Simulation summary

Si(110), with one H on each top Si atom, etch step (*Si)(*SiH)2SiCl + HCl(g) → (*SiH)2SiCl2 + *SiH (HCl breaking the Si-Si back bond), 1.25 nm² cell
functional: r2SCAN+rVV10
remark: its k-points omit Γ, so the gap may be too wide
pre-reaction highest occupied energy level of the slab with respect to vacuum: -5.47 eV
vacuum-referenced lowest unoccupied eigenvalue of the slab prior to the step: -3.39 eV

SrF2(111), 1.29 nm² surface cell
functional: r2SCAN+rVV10
E_VBM − E_vac of the slab: -8.15 eV
conduction band minimum of the slab relative to vacuum: -0.95 eV

clean (0001)-oriented β-Si3N4 surface, etch step CF3I(g) → CF2 (on 1 N) + F (on 1 Si) + I (on 1 Si) (CF3I breaking its C-I bond), 1.50 nm² surface cell
functional: r2SCAN+rVV10
remark: the surface is metastable, as it has a lower form
pre-reaction highest occupied energy level of the slab with respect to vacuum: -6.21 eV
vacuum-referenced lowest unoccupied eigenvalue of the slab prior to the step: -3.34 eV
change in the slab's outward dipole per simulation cell on going from the unreacted surface to the saddle point: 0.32 e Å

bare (100) facet of CoO, 1.42 nm² surface cell
functional: r2SCAN+rVV10
E_VBM − E_vac of the slab: -4.02 eV
conduction band minimum of the slab relative to vacuum: -2.96 eV

α-cristobalite SiO2(101) with 4.9 single silanols per nm², after replacing 0.6 OH per nm² by F, 1.63 nm² cell
functional: r2SCAN+rVV10
E_VBM − E_vac of the slab: -8.27 eV
conduction band minimum of the slab relative to vacuum: -1.61 eV

fluorinated monoclinic ZrO2(-111), with 18.0 F per nm², etch step *ZrF4 + HF(g) → *ZrF4-F + H (on 1 O) (HF splitting its H-F bond), at a site with one Zr that starts bonded to O at 1.97, O at 1.99, O at 2.24, F at 2.02, F at 2.07, F at 2.16 and F at 2.36 Å, 1.33 nm² cell
functional: r2SCAN+rVV10
remark: the surface is metastable, as it has a lower form
pre-reaction highest occupied energy level of the slab with respect to vacuum: -9.63 eV
vacuum-referenced lowest unoccupied eigenvalue of the slab prior to the step: -4.92 eV
change in the slab's outward dipole per simulation cell on going from the unreacted surface to the saddle point: -0.11 e Å

hydroxylated α-Al2O3(0001) (15.3 μ-OH nm⁻²) after adsorbing 0.7 HCl nm⁻², 1.37 nm² surface cell
functional: HSE06//r2SCAN+rVV10
E_VBM − E_vac of the slab: -7.27 eV
conduction band minimum of the slab relative to vacuum: -1.24 eV

Cl-covered Si0.5Ge0.5(100) surface (2×1, 1 Cl on each dimer atom), etch step (*Ge)(*Si)(*SiCl)GeCl + HCl(g) → (*Ge)(*Si)GeCl2 + *SiHCl (HCl breaking the Ge-Si dimer bond), at the Ge that starts bonded to Cl at 2.16, Si at 2.41, Si at 2.47 and Ge at 2.44 Å, whose 2.47 Å bond breaks, 1.22 nm² cell
functional: r2SCAN+rVV10
remark: its k-points omit Γ, so the gap may be too wide; one random arrangement of the alloy
pre-reaction highest occupied energy level of the slab with respect to vacuum: -6.30 eV
vacuum-referenced lowest unoccupied eigenvalue of the slab prior to the step: -4.82 eV